Computed values

Task: estimate the LAK result for a neutral Si-on-Mn antisite (next to 8 Mn) in Mn3Si (space group Fm-3m) (32-atom cell, Mn-rich) (remark: doubtful: it includes the strain energy of another functional's geometry).
Answer: defect formation energy -0.78 eV

Q: What does GGA-PBE give for a neutral V(Cd) center (site 4 of 4) in Hg2Cd4SSe5 (space group P3m1, #156) (36-atom supercell, elemental reference states)?
A: The defect formation energy is 3.11 eV.

Task: estimate the GGA-PBE result for a neutral V vacancy in ZrVP (space group Pnma) (24-atom cell, from the pure elements) (remark: doubtful: it includes the strain energy of another functional's geometry).
Answer: defect formation energy 1.93 eV

Q: What does GGA-PBE give for a neutral V(B) center in a sheet of boron antimonide (32-atom supercell, B-rich conditions) (remark: doubtful: it includes the strain energy of another functional's geometry)?
A: The defect formation energy is 0.62 eV.

Task: estimate the GGA-PBE result for a neutral Mg(Se) center in kieserite-type MgH2SeO5 (space group C2/c, #15) (36-atom supercell, elemental reference states).
Answer: defect formation energy 4.14 eV

Task: estimate the GGA-PBEsol result for a neutral V(B) center in boron phosphide (space group Imm2, #44) ((110) biaxial strain ε = -1.2%, 32-atom cell, P-rich limit).
Answer: defect formation energy 3.02 eV

Task: estimate the DFT-LDA result for a neutral B(i) center in simple cubic germanium (32-atom supercell, elemental reference states).
Answer: defect formation energy 1.95 eV

Q: What does GGA-PBEsol give for a neutral Al(Sc) center (site 2 of 2) in ordered Sc0.75Al0.25N (space group Pmmm, #47) (32-atom supercell under +0.75% (100) biaxial strain ({110} of the parent cubic lattice), pure-element chemical potentials)?
A: The defect formation energy is 2.28 eV.

Task: estimate the SCAN result for a neutral Li(i) center in wurtzite boron nitride ((0001) biaxial strain ε = +1.5%, 36-atom cell, B-rich limit) (remark: doubtful: it includes the strain energy of another functional's geometry).
Answer: defect formation energy 7.93 eV

Q: What does GGA-PBE give for a neutral V(Bi) center in bismuth(III) telluride (space group R-3m, #166) ((0001) biaxial strain ε = +1%, 35-atom cell, Bi-rich limit) (remark: doubtful: it includes the strain energy of another functional's geometry)?
A: The defect formation energy is 1.88 eV.

Task: estimate the optB86b-vdW result for a neutral H(i) center in ordered W0.5Mo0.5N (space group P6_3/mmc, #194) (32-atom supercell, elemental reference states) (remark: doubtful: it includes the strain energy of another functional's geometry).
Answer: defect formation energy 1.78 eV

Task: estimate the GGA-PBEsol result for a neutral V(Na) center (site 4 of 4) in ordered NaMgSb0.75P0.25 (space group Cm, #8) (48-atom supercell, elemental reference states).
Answer: defect formation energy 1.62 eV